Calculations on cubic K₂CaMgF₆ in Fm3̄m (keeping the Rb₂CaMgF₆ lattice) with GGA-PBEsol yield a computed energy band gap of 6.51 eV.
With GGA-PBEsol, we obtain for L12 MnNi3 in Pm-3m (+1% uniaxial strain along [110]) (remark: without LO-TO splitting) a highest Γ-point phonon frequency of 300 cm-1.
With PET-OMAD-S (machine-learned potential), we obtain for tetragonal LaAgMg₄In in P4/mmm a single-crystal elastic constant C44 of 30.10 GPa, a highest Gamma-point phonon wavenumber of the calculated cell of 243.7 cm-1, a Poisson's ratio (Voigt–Reuss–Hill average) of 0.252, a longitudinal wave speed cL in a polycrystal of 4.271 km/s, a polycrystalline shear wave velocity of 2.459 km/s and an elastic Debye temperature θD of 280.6 K.
With r²SCAN, we obtain for tetragonal Pt₄Pd₆LiAu in I4/mmm a computed energy band gap of 0.00 eV.
Calculations on orthorhombic Pt₄AgTiCu₄ in Pmmm (at 10 GPa) with GGA-PBEsol yield a DOS within ~0.2 eV of EF of 0.491 states/eV per atom.
With PBEsol+D3(BJ)-ATM, we obtain for orthorhombic Al₃GaPAsSb₂ in Amm2 an atomic volume of 24.4 Å³ per atom.
With GGA-PBEsol, we obtain for rhombohedral CsSbCl₆ in R3̄ ((0001)-plane biaxial strain: -1.2%) a low-frequency dielectric constant of 6.5.
With TM, we obtain for YCr2SiP in I4mm (remark: not the ground state) a net spin moment of 0.39 Bohr magnetons per atom.